VN (vanadium nitride) (P6̄m2, #187), F trapped at a vacancy of V, fluorine with 2 V and 4 N in its coordination shell by PBEsol on rescaled r2SCAN geometries (remark: not checked against measurements) → Eb of interstitial F to the vacancy (no ZPE, Eb > 0 for attraction) 2.60 eV, F–vacancy binding energy (relative to interstitial F, positive for attraction, with r2SCAN ZPE correction) 2.63 eV